Sc2Te3 (Fddd) by r2SCAN → heat of formation -1.46 eV/atom
Sr2CuO3 (Immm), V substituting for Sr, 1 in 10 by HSE06 → net spin magnetisation per cell 0.000 Bohr magnetons, largest atomic spin magnetic moment 0.624 Bohr magnetons
BaCu3S3 (R-3), I substituting for S, 1 out of 12 by r2SCAN → unit-cell edge length a 6.805 Å, lattice parameter c 22.34 Å, mean dopant–neighbour distance over the 4 closest atoms 3.054 Å, volume change per atom 4.039 %
Ca2Mn2O2SSe (P1) by BEEF-vdW → calculated largest gap near EF 1.830 eV, calculated highest occupied to lowest unoccupied eigenvalue gap 1.830 eV